crystal & space group & theory & remark & formation energy per atom [eV per atom] & lab value \\
\hline
InAgSe$_{2}$O$_{8}$ & C2/m & hybrid DFT (HSE06) & doubtful: it includes the strain energy of another functional's geometry & -0.8 & - \\
strontium trisulfide (SrS$_{3}$) & P$\bar{4}$2$_{1}$m & DFT (PBEsol) & - & -1.1 & - \\
L12 Ni3Co & Pm-3m & LAK & - & 0.0 & - \\
IrTiAs & P$\bar{6}$2m & DFT (PBEsol) & - & -0.7 & - \\
Ta$_{3}$C$_{2}$Si & P6$_{3}$/mmc & hybrid DFT (HSE06) & - & -0.6 & - \\
AlBaSiF & P4/nmm & hybrid DFT (HSE06) & - & -1.7 & - \\
AlPt$_{5}$Ge & P4/mmm & MS-PBEl & - & -0.6 & - \\
ordered Cd$_{0.75}$Mg$_{0.25}$Se$_{0.5}$Te$_{0.5}$ & P3m1 & DFT (PBEsol) & - & -0.6 & - \\
orthorhombic TiK₂Cs₂Te₄ & C222 & hybrid DFT (HSE06) & doubtful: it includes the strain energy of another functional's geometry & -1.1 & - \\
ZnGa$_{2}$In & Pmmm & hybrid DFT (HSE06) & doubtful: it includes the strain energy of another functional's geometry & 0.1 & - \\
VMo$_{2}$HfC$_{4}$ & P4/mmm & TM & - & -0.3 & - \\
AlInCuLiSe$_{4}$ & I$\bar{4}$ & vdW-DF3-opt2 & - & -0.7 & - \\
Hf3In3Al2 & P-62m & r2SCAN+SOC & - & -0.3 & - \\
rubidium azide (RbN$_{3}$) & R$\bar{3}$m & PBEsol+D3(BJ) & - & -0.3 & RbN3 (I4/mcm): formation enthalpy = -0.29 kJ/mol \\
Zn$_{2}$HgS$_{2}$Se & Imm2 & PET-OMat-S (machine-learned potential) & - & -0.6 & - \\
Hf2WN3 & Immm & DFT-LDA & doubtful: it includes the strain energy of another functional's geometry & -1.6 & - \\